DFT results

* amorphous InGaZnO4 generated with a cooling rate of 270 K/ps, Ga atom (bonded to 5 O; 3.48 Å from the defect) at interstitial H (charge -1; as a hydroxyl; nearest metals Ga at 2.5 Å, Zn at 2.6 Å, Zn at 2.7 Å, In at 2.7 Å and Zn at 2.8 Å): r²SCAN (remark: not checked against measurements; a learned potential made the glass; it may ionize in a larger cell; metals trap two of the electrons, and in HSE06 such forms are almost never as stable as charge +1; includes a lasting rearrangement of the glass; without the cell's charged background, about 0.2 eV higher per unit of positive charge; with the core hole its sign may differ) initial-state Ga 1s binding-energy shift (relative to its element's mean in the defect-free film) -0.01 eV, initial-state Ga 1s binding-energy shift (relative to the same atom without the defect) 0.10 eV